Simulation summary

compound	space group	method	density [g/cm³]	energy above competing phases [meV/atom]
Mn$_7$O$_6$Br$_2$	P$\bar{4}$m2	r2SCAN+U	4.38	53